Relaxed structures from a DFT study of interstitial Li at the C core of the Frank partial of vacancy type in SiC (P63mc)

They can include metastable forms and reference structures, such as a clean host or a free molecule. Learned potentials proposed many of the starting structures, and made any amorphous part.

The host after the guest has left (360 C and 360 Si atoms), relaxed in r2SCAN:
720
Lattice="15.9459 -19.0004 0.0069 16.0182 19.0004 0.1043 0 0 12.3107" pbc="T T T"
C 17.713 -11.621 0.031
Si 21.259 -10.864 0.046
C 21.258 -8.981 0.05
Si 19.478 -8.423 0.045
Si 15.998 -5.933 0.046
C 10.752 -3.744 0.027
Si 12.584 -3.363 0.048
Si 5.34 3.033 0.047
C 5.346 4.949 0.035
Si 7.103 5.766 0.05
C 7.123 7.667 0.049
C 19.492 -6.538 0.056
Si 21.246 -5.859 0.062
C 16.054 -4.064 0.063
C 21.265 -3.995 0.076
Si 17.814 -3.437 0.077
C 17.894 -1.565 0.104
C 12.739 -1.535 0.08
Si 11.037 -0.911 0.086
Si 16.157 -0.94 0.091
Si 21.367 -0.912 0.125
C 11.027 0.884 0.086
C 16.13 0.926 0.108
Si 14.394 1.541 0.084
C 8.95 2.836 0.071
C 14.286 3.401 0.081
C 19.484 3.421 0.12
Si 10.723 3.731 0.07
Si 21.241 3.989 0.126
Si 16.026 4.053 0.095
C 10.675 5.591 0.067
C 21.268 5.849 0.098
C 16.004 5.927 0.088
Si 12.451 6.366 0.075
Si 17.766 6.573 0.095
C 12.466 8.246 0.071
C 17.768 8.466 0.086
Si 10.66 8.678 0.061
Si 15.992 9.079 0.079
Si 9.219 0.996 0.192
Si 19.537 1.551 0.175
C 21.272 0.917 0.27
C 25.257 0.461 1.348
Si 6.133 0.495 1.395
C 16.755 -16.74 1.529
C 13.224 -14.04 1.523
Si 15.02 -13.484 1.541
C 9.727 -11.108 1.527
Si 13.284 -10.829 1.545
C 7.951 -8.393 1.519
Si 11.523 -8.164 1.54
C 11.542 -6.288 1.548
C 6.188 -5.659 1.514
Si 7.999 -5.214 1.501
C 8.037 -3.312 1.476
C 2.651 -2.879 1.501
Si 4.493 -2.261 1.52
Si 24.235 -1.104 1.531
C 4.392 -0.306 1.549
Si 0.75 0.334 1.51
Si 27.179 0.528 1.496
Si 2.627 2.908 1.549
C 18.597 -14.171 1.562
Si 20.376 -13.459 1.583
C 15.039 -11.568 1.556
C 20.39 -11.547 1.584
Si 18.598 -10.974 1.574
C 18.601 -9.08 1.581
C 13.274 -8.94 1.553
C 23.929 -8.742 1.593
Si 16.834 -8.451 1.573
Si 22.124 -8.295 1.592
C 16.858 -6.565 1.584
C 22.127 -6.429 1.599
Si 18.622 -5.932 1.596
Si 13.359 -5.848 1.568
Si 23.875 -5.707 1.593
C 18.663 -4.061 1.613
C 13.429 -4 1.587
C 23.853 -3.888 1.589
Si 15.209 -3.427 1.603
Si 20.41 -3.401 1.621
Si 9.854 -3.036 1.562
Si 25.506 -2.976 1.589
C 29.114 -2.935 1.581
C 15.314 -1.562 1.625
C 10.035 -1.199 1.629
Si 13.593 -0.931 1.616
C 30.87 -0.304 1.586
C 13.589 0.914 1.617
Si 11.856 1.494 1.614
C 6.266 2.45 1.594
C 27.355 2.517 1.581
Si 29.174 3.026 1.606
Si 8.005 3.333 1.608
C 11.672 3.308 1.606
C 16.888 3.436 1.639
Si 23.869 3.797 1.575
Si 13.406 3.983 1.619
C 8.014 5.232 1.593
C 23.926 5.641 1.593
C 13.366 5.834 1.616
C 18.634 5.932 1.636
Si 25.746 5.996 1.613
Si 9.769 6.096 1.604
Si 15.121 6.534 1.624
Si 20.41 6.51 1.635
C 9.796 7.979 1.6
Si 7.981 8.382 1.591
C 15.123 8.421 1.618
C 20.416 8.393 1.626
Si 23.992 8.718 1.62
Si 13.33 8.938 1.609
Si 18.657 9.085 1.624
C 13.324 10.838 1.6
C 18.652 10.987 1.618
Si 11.516 11.296 1.593
Si 22.214 11.426 1.623
Si 16.868 11.641 1.609
C 11.503 13.211 1.587
C 16.858 13.565 1.601
Si 13.226 14.087 1.587
Si 18.662 14.194 1.61
Si 14.974 16.756 1.588
C 20.503 -1.542 1.656
Si 18.745 -0.937 1.65
C 8.838 -0.089 1.731
C 18.695 0.927 1.7
Si 16.958 1.56 1.658
C 22.083 3.359 1.67
Si 18.634 4.056 1.653
Si 22.163 1.515 1.85
C 7.447 -0.508 2.287
Si 24.473 1.272 2.832
C 14.023 -16.691 3.041
C 1.675 -0.306 3.05
Si 15.85 -16.089 3.066
C 15.899 -14.164 3.081
Si 17.695 -13.535 3.1
Si 12.373 -13.302 3.063
C 17.712 -11.62 3.11
C 12.381 -11.391 3.08
Si 15.938 -10.964 3.099
Si 21.259 -10.86 3.128
Si 10.634 -10.579 3.068
C 15.942 -9.072 3.107
C 21.257 -8.979 3.129
C 10.606 -8.692 3.074
Si 14.187 -8.374 3.096
Si 19.477 -8.422 3.124
Si 24.804 -8.038 3.134
Si 8.855 -7.855 3.058
C 14.216 -6.499 3.105
C 19.492 -6.538 3.134
C 24.808 -6.168 3.132
C 8.852 -5.955 3.053
Si 15.997 -5.933 3.122
Si 21.246 -5.859 3.14
Si 10.684 -5.591 3.082
Si 26.529 -5.269 3.131
Si 5.354 -4.901 3.054
C 16.054 -4.064 3.14
C 10.747 -3.732 3.099
Si 12.583 -3.356 3.124
Si 23.001 -3.314 3.126
C 26.499 -3.341 3.127
C 5.387 -2.936 3.058
Si 7.225 -2.347 3.064
Si 28.161 -2.336 3.113
C 23.163 -1.418 3.1
Si 11.065 -0.888 3.147
C 28.049 -0.273 3.062
Si 3.502 0.342 3.083
Si 29.94 0.356 3.115
C 3.544 2.28 3.089
C 8.975 2.878 3.14
Si 5.338 3.017 3.123
C 24.687 3.089 3.094
Si 26.534 3.32 3.126
Si 10.731 3.743 3.15
C 5.342 4.95 3.117
C 26.593 5.24 3.149
C 10.683 5.599 3.144
Si 7.098 5.77 3.132
Si 23.068 6.325 3.141
C 7.122 7.671 3.129
C 12.468 8.248 3.148
Si 10.66 8.679 3.14
C 10.667 10.56 3.132
C 15.981 10.984 3.147
Si 14.181 11.552 3.139
C 14.157 13.494 3.129
Si 15.941 14.193 3.137
C 15.911 16.122 3.131
Si 17.738 16.766 3.147
C 21.265 -3.995 3.154
Si 17.814 -3.437 3.154
C 17.894 -1.565 3.183
C 12.759 -1.532 3.151
Si 16.156 -0.94 3.171
Si 21.367 -0.912 3.203
C 11.13 0.909 3.158
C 16.128 0.926 3.193
Si 9.343 1.065 3.167
Si 14.391 1.541 3.174
C 14.285 3.402 3.163
C 19.484 3.421 3.198
Si 21.24 3.99 3.203
Si 16.025 4.053 3.175
C 21.268 5.849 3.175
C 16.004 5.927 3.166
Si 12.454 6.37 3.153
Si 17.766 6.573 3.172
C 23.073 8.196 3.153
C 17.768 8.467 3.162
Si 21.323 8.96 3.161
Si 15.992 9.08 3.156
C 21.314 10.853 3.159
Si 19.555 11.605 3.155
C 19.559 13.534 3.151
C 21.272 0.917 3.348
Si 19.536 1.551 3.254
C 7.441 -0.517 3.989
C 25.257 0.461 4.426
C 16.754 -16.74 4.608
C 18.596 -14.172 4.642
C 13.224 -14.04 4.601
Si 15.02 -13.485 4.62
C 15.04 -11.569 4.634
C 9.728 -11.111 4.603
Si 13.285 -10.83 4.622
C 13.276 -8.942 4.629
C 7.949 -8.405 4.59
Si 11.526 -8.167 4.614
C 11.547 -6.291 4.617
Si 13.361 -5.849 4.642
C 6.191 -5.667 4.593
Si 8.005 -5.23 4.603
C 8.045 -3.327 4.619
Si 9.861 -3.044 4.639
C 2.648 -2.88 4.587
Si 4.493 -2.259 4.596
Si 24.235 -1.104 4.609
C 4.398 -0.302 4.614
C 8.825 -0.111 4.572
Si 0.746 0.333 4.58
Si 27.178 0.528 4.575
C 6.266 2.442 4.648
Si 2.627 2.907 4.624
Si 20.377 -13.462 4.661
C 20.39 -11.549 4.666
Si 18.599 -10.974 4.654
C 18.601 -9.081 4.659
C 23.93 -8.742 4.672
Si 16.834 -8.452 4.65
Si 22.124 -8.295 4.671
C 16.858 -6.566 4.661
C 22.127 -6.43 4.677
Si 18.622 -5.932 4.674
Si 23.875 -5.707 4.671
C 18.663 -4.061 4.691
C 13.432 -4.001 4.661
C 23.853 -3.888 4.667
Si 15.209 -3.427 4.68
Si 20.41 -3.401 4.699
Si 25.506 -2.976 4.667
C 29.112 -2.936 4.658
C 15.313 -1.562 4.707
C 20.503 -1.542 4.734
C 10.039 -1.211 4.658
Si 13.59 -0.931 4.698
Si 18.745 -0.937 4.729
C 30.867 -0.304 4.662
C 13.583 0.913 4.72
Si 11.844 1.488 4.715
Si 16.957 1.559 4.741
C 27.355 2.517 4.659
Si 29.174 3.025 4.684
Si 8.007 3.322 4.675
C 11.669 3.305 4.695
C 16.888 3.436 4.719
C 22.083 3.359 4.748
Si 23.868 3.797 4.652
Si 13.402 3.98 4.702
Si 18.634 4.055 4.732
C 8.015 5.229 4.672
C 23.925 5.641 4.669
C 13.365 5.832 4.695
C 18.634 5.931 4.714
Si 25.746 5.995 4.689
Si 9.767 6.093 4.681
Si 15.12 6.533 4.703
Si 20.409 6.509 4.711
C 9.796 7.978 4.678
Si 7.982 8.381 4.67
C 15.123 8.42 4.695
C 20.416 8.391 4.7
Si 23.991 8.711 4.692
Si 13.329 8.937 4.687
Si 18.657 9.083 4.699
C 13.323 10.838 4.678
C 18.651 10.985 4.691
Si 11.516 11.296 4.671
Si 22.214 11.419 4.697
Si 16.867 11.639 4.686
C 11.503 13.211 4.664
C 16.857 13.563 4.678
Si 13.225 14.086 4.664
Si 18.66 14.193 4.687
Si 14.971 16.756 4.664
C 18.695 0.927 4.78
Si 6.147 0.479 4.882
Si 22.163 1.515 4.928
Si 24.473 1.272 5.909
C 14.024 -16.691 6.12
Si 15.852 -16.09 6.145
Si 12.374 -13.305 6.141
Si 10.638 -10.589 6.145
C 10.615 -8.707 6.149
Si 8.864 -7.895 6.128
C 8.873 -6.021 6.12
Si 5.339 -4.946 6.131
C 5.382 -2.983 6.146
C 1.657 -0.313 6.125
C 28.051 -0.273 6.141
Si 3.467 0.325 6.142
C 15.9 -14.165 6.16
Si 17.696 -13.538 6.18
C 17.713 -11.622 6.189
C 12.383 -11.395 6.157
Si 15.939 -10.966 6.177
Si 21.26 -10.865 6.208
C 15.943 -9.073 6.184
C 21.258 -8.982 6.207
Si 14.187 -8.376 6.173
Si 19.478 -8.424 6.202
Si 24.804 -8.039 6.212
C 14.216 -6.501 6.182
C 19.492 -6.539 6.212
C 24.808 -6.168 6.209
Si 15.998 -5.933 6.2
Si 21.246 -5.86 6.218
Si 10.692 -5.615 6.154
Si 26.529 -5.27 6.209
C 16.054 -4.064 6.218
C 21.265 -3.995 6.232
C 10.762 -3.756 6.17
Si 12.588 -3.365 6.199
Si 17.813 -3.438 6.232
Si 23.001 -3.314 6.204
C 26.5 -3.341 6.205
Si 28.161 -2.336 6.191
C 12.735 -1.537 6.225
C 23.163 -1.418 6.178
Si 11.026 -0.915 6.212
Si 29.944 0.355 6.194
Si 9.167 0.932 6.182
C 11.005 0.878 6.228
C 3.545 2.271 6.166
C 8.949 2.819 6.208
Si 5.345 3.016 6.189
C 24.687 3.089 6.172
Si 26.533 3.319 6.204
C 14.285 3.4 6.244
Si 10.708 3.719 6.225
C 5.346 4.942 6.199
C 26.593 5.239 6.227
C 10.674 5.585 6.221
Si 7.104 5.761 6.21
C 16.004 5.926 6.245
Si 23.068 6.322 6.218
Si 12.448 6.363 6.23
Si 17.765 6.572 6.25
C 7.123 7.665 6.209
C 12.466 8.244 6.226
C 23.073 8.193 6.229
C 17.768 8.465 6.239
Si 10.659 8.677 6.218
Si 21.321 8.952 6.236
Si 15.992 9.078 6.233
C 10.667 10.559 6.21
C 21.31 10.841 6.232
C 15.98 10.982 6.224
Si 14.18 11.55 6.216
Si 19.548 11.593 6.232
C 14.155 13.492 6.206
C 19.546 13.516 6.229
Si 15.937 14.19 6.213
C 15.902 16.118 6.208
Si 17.724 16.758 6.221
Si 7.26 -2.613 6.264
C 17.893 -1.565 6.262
Si 16.155 -0.94 6.251
Si 21.367 -0.912 6.281
C 16.128 0.926 6.277
Si 14.391 1.54 6.259
Si 19.537 1.551 6.332
C 19.484 3.421 6.276
Si 21.24 3.989 6.281
Si 16.024 4.053 6.255
C 21.268 5.848 6.252
C 21.272 0.916 6.426
Si 6.149 0.376 7.312
C 25.257 0.461 7.504
C 16.759 -16.743 7.687
C 18.599 -14.178 7.721
C 13.224 -14.042 7.679
Si 15.02 -13.486 7.697
Si 20.382 -13.476 7.744
C 15.04 -11.57 7.712
C 20.392 -11.558 7.745
C 9.729 -11.115 7.681
Si 18.601 -10.978 7.732
Si 13.286 -10.833 7.7
C 18.602 -9.083 7.736
C 13.278 -8.945 7.708
C 23.93 -8.745 7.75
Si 16.835 -8.453 7.728
C 7.952 -8.417 7.671
Si 22.125 -8.296 7.748
Si 11.528 -8.176 7.693
C 16.858 -6.566 7.739
C 11.551 -6.3 7.698
Si 13.363 -5.853 7.721
C 6.183 -5.706 7.669
Si 23.875 -5.708 7.748
Si 8.024 -5.369 7.667
C 13.434 -4.005 7.739
C 23.853 -3.888 7.744
C 8.094 -3.55 7.66
Si 9.884 -3.113 7.714
Si 25.506 -2.977 7.744
C 2.629 -2.894 7.658
C 29.113 -2.936 7.737
Si 4.456 -2.29 7.664
Si 24.235 -1.104 7.687
C 7.446 -0.947 7.745
C 4.403 -0.338 7.667
C 30.874 -0.304 7.745
Si 0.759 0.332 7.667
Si 27.179 0.528 7.652
C 6.289 2.358 7.722
C 27.354 2.517 7.737
Si 2.634 2.9 7.703
Si 8.007 3.287 7.741
Si 23.868 3.796 7.729
C 8.018 5.205 7.748
C 23.925 5.64 7.747
Si 7.982 8.377 7.748
Si 11.516 11.295 7.749
C 11.503 13.211 7.742
Si 13.225 14.086 7.742
Si 14.972 16.756 7.744
C 22.128 -6.43 7.755
Si 18.622 -5.933 7.752
C 18.662 -4.061 7.769
Si 15.209 -3.428 7.757
Si 20.41 -3.401 7.776
C 15.302 -1.562 7.782
C 20.503 -1.542 7.812
C 10.038 -1.271 7.759
Si 13.575 -0.935 7.769
Si 18.745 -0.936 7.807
C 8.798 -0.261 7.762
C 13.546 0.91 7.785
Si 11.792 1.472 7.77
Si 16.958 1.56 7.819
Si 29.174 3.025 7.762
C 11.655 3.292 7.768
C 16.888 3.436 7.797
C 22.083 3.359 7.825
Si 13.392 3.974 7.777
Si 18.634 4.055 7.809
C 13.359 5.827 7.772
C 18.634 5.931 7.792
Si 25.747 5.992 7.767
Si 9.765 6.085 7.757
Si 15.117 6.53 7.78
Si 20.409 6.507 7.789
C 9.795 7.972 7.756
C 15.122 8.418 7.773
C 20.416 8.389 7.779
Si 23.991 8.703 7.773
Si 13.328 8.935 7.764
Si 18.657 9.079 7.778
C 13.323 10.836 7.756
C 18.648 10.979 7.771
Si 22.204 11.393 7.776
Si 16.865 11.635 7.764
C 16.851 13.558 7.756
Si 18.65 14.18 7.764
C 18.696 0.928 7.859
Si 22.164 1.515 8.005
Si 7.244 -2.597 9.023
Si 24.473 1.273 8.987
C 14.024 -16.691 9.197
Si 15.853 -16.09 9.221
C 15.899 -14.166 9.237
Si 12.374 -13.305 9.219
C 12.384 -11.396 9.236
Si 10.639 -10.592 9.224
C 10.618 -8.711 9.231
Si 8.866 -7.908 9.218
C 8.878 -6.04 9.213
Si 10.697 -5.63 9.239
Si 5.337 -4.953 9.202
C 5.377 -2.991 9.187
C 1.702 -0.312 9.208
C 28.05 -0.273 9.218
Si 3.549 0.329 9.225
C 3.561 2.26 9.243
Si 17.695 -13.539 9.255
C 17.712 -11.623 9.266
Si 15.939 -10.966 9.254
Si 21.262 -10.866 9.282
C 15.943 -9.074 9.262
C 21.259 -8.983 9.284
Si 14.187 -8.376 9.252
Si 19.479 -8.425 9.279
Si 24.805 -8.039 9.289
C 14.216 -6.501 9.262
C 19.492 -6.54 9.289
C 24.809 -6.169 9.287
Si 15.998 -5.934 9.278
Si 21.247 -5.86 9.295
Si 26.53 -5.27 9.287
C 16.053 -4.064 9.296
C 21.265 -3.995 9.309
C 10.768 -3.772 9.256
Si 12.593 -3.372 9.28
Si 17.813 -3.437 9.31
Si 23.001 -3.314 9.281
C 26.5 -3.341 9.283
Si 28.161 -2.336 9.269
C 17.889 -1.565 9.338
C 12.738 -1.543 9.31
C 23.164 -1.418 9.255
Si 11.036 -0.926 9.296
Si 16.149 -0.94 9.326
Si 29.943 0.355 9.271
Si 9.183 0.94 9.306
C 11.004 0.869 9.314
C 16.117 0.926 9.347
Si 14.375 1.538 9.325
C 8.944 2.812 9.296
Si 5.366 2.947 9.262
C 24.687 3.09 9.25
Si 26.533 3.319 9.282
C 14.28 3.398 9.317
Si 10.708 3.72 9.301
Si 16.022 4.051 9.33
C 5.359 4.904 9.272
C 26.593 5.238 9.305
C 10.672 5.583 9.299
Si 7.105 5.748 9.283
C 21.268 5.848 9.331
C 16.002 5.925 9.322
Si 23.068 6.321 9.298
Si 12.447 6.362 9.308
Si 17.765 6.571 9.328
C 7.124 7.657 9.284
C 12.466 8.243 9.304
C 23.073 8.191 9.312
C 17.768 8.464 9.319
Si 10.659 8.676 9.294
Si 21.321 8.949 9.319
Si 15.992 9.077 9.312
C 10.667 10.558 9.287
C 21.308 10.836 9.318
C 15.98 10.981 9.303
Si 14.18 11.55 9.294
Si 19.547 11.589 9.311
C 14.155 13.493 9.284
C 19.544 13.512 9.304
Si 15.938 14.19 9.292
C 15.907 16.121 9.287
Si 17.732 16.76 9.301
Si 21.368 -0.912 9.358
Si 19.54 1.552 9.409
C 19.485 3.421 9.353
Si 21.241 3.989 9.359
C 21.275 0.917 9.503
C 8.059 -3.404 10.649
C 25.257 0.461 10.581
C 6.186 -5.684 10.743
Si 8.008 -5.286 10.714
C 2.649 -2.885 10.733
Si 4.49 -2.284 10.739
Si 0.76 0.333 10.734
Si 27.179 0.528 10.73
C 16.76 -16.742 10.761
C 18.599 -14.177 10.794
C 13.223 -14.041 10.757
Si 15.02 -13.485 10.775
Si 20.381 -13.474 10.805
C 15.04 -11.569 10.789
C 20.392 -11.557 10.814
C 9.728 -11.113 10.761
Si 18.6 -10.978 10.806
Si 13.285 -10.832 10.778
C 18.602 -9.083 10.814
C 13.277 -8.944 10.786
C 23.93 -8.744 10.826
Si 16.835 -8.453 10.806
C 7.949 -8.413 10.756
Si 22.125 -8.296 10.825
Si 11.528 -8.173 10.775
C 16.858 -6.566 10.817
C 22.128 -6.43 10.832
C 11.55 -6.297 10.784
Si 13.363 -5.852 10.802
Si 18.622 -5.933 10.829
Si 23.875 -5.708 10.826
C 18.663 -4.061 10.846
C 13.433 -4.004 10.822
C 23.853 -3.888 10.822
Si 15.209 -3.427 10.837
Si 9.878 -3.096 10.784
Si 25.506 -2.976 10.822
C 29.114 -2.935 10.814
Si 24.235 -1.104 10.764
C 4.441 -0.327 10.795
C 30.875 -0.304 10.817
Si 11.801 1.478 10.848
C 6.292 2.383 10.832
C 27.355 2.517 10.814
Si 2.635 2.901 10.775
Si 29.174 3.025 10.839
Si 8.014 3.302 10.833
C 11.657 3.296 10.841
Si 23.868 3.797 10.808
C 8.018 5.211 10.828
C 23.925 5.641 10.827
C 13.36 5.828 10.849
Si 25.746 5.994 10.846
Si 9.767 6.089 10.835
C 9.796 7.974 10.833
Si 7.982 8.378 10.822
Si 13.329 8.936 10.842
C 13.324 10.837 10.833
Si 11.516 11.295 10.826
Si 16.866 11.638 10.842
C 11.504 13.211 10.82
C 16.855 13.562 10.834
Si 13.225 14.086 10.82
Si 18.657 14.186 10.841
Si 14.973 16.756 10.821
Si 20.41 -3.401 10.853
C 15.304 -1.561 10.861
C 20.503 -1.542 10.888
C 10.044 -1.259 10.853
Si 13.578 -0.934 10.851
Si 18.745 -0.936 10.882
C 8.822 -0.289 10.858
C 13.551 0.911 10.861
C 18.696 0.928 10.932
Si 16.959 1.56 10.889
C 16.889 3.436 10.871
C 22.083 3.359 10.903
Si 13.396 3.976 10.852
Si 18.634 4.056 10.886
C 18.634 5.931 10.87
Si 15.118 6.531 10.857
Si 20.409 6.508 10.869
C 15.122 8.418 10.851
C 20.416 8.389 10.861
Si 23.991 8.705 10.856
Si 18.657 9.081 10.857
C 18.649 10.982 10.851
Si 22.21 11.405 10.854
Si 22.164 1.515 11.084
C 7.531 -0.742 11.248
Si 6.121 0.476 11.261
Si 7.263 -2.571 12.139
Si 24.473 1.273 12.065
C 14.025 -16.691 12.273
Si 15.853 -16.089 12.298
C 15.9 -14.165 12.314
Si 17.696 -13.537 12.331
Si 12.373 -13.303 12.296
C 12.381 -11.392 12.313
Si 15.939 -10.965 12.332
Si 10.635 -10.582 12.302
C 15.943 -9.073 12.34
C 10.609 -8.696 12.309
Si 14.187 -8.375 12.33
Si 8.857 -7.868 12.292
C 14.216 -6.5 12.341
C 8.856 -5.975 12.282
Si 10.686 -5.603 12.319
Si 5.344 -4.932 12.283
C 5.395 -2.962 12.27
Si 28.162 -2.335 12.347
C 23.163 -1.418 12.332
C 1.666 -0.311 12.282
C 28.052 -0.273 12.295
Si 3.473 0.328 12.32
Si 29.945 0.356 12.347
C 3.548 2.274 12.322
C 24.687 3.09 12.328
Si 24.804 -8.039 12.366
C 24.808 -6.168 12.364
Si 26.53 -5.27 12.365
Si 23.001 -3.314 12.359
C 26.5 -3.341 12.36
Si 26.534 3.32 12.359
C 26.593 5.24 12.383
Si 23.068 6.324 12.377
C 23.073 8.195 12.392
Si 21.322 8.957 12.398
C 10.667 10.56 12.365
C 21.312 10.849 12.396
C 15.981 10.984 12.381
Si 14.181 11.551 12.372
Si 19.551 11.598 12.389
C 14.157 13.493 12.362
C 19.552 13.525 12.382
Si 15.94 14.192 12.37
C 15.909 16.121 12.363
Si 17.735 16.76 12.378
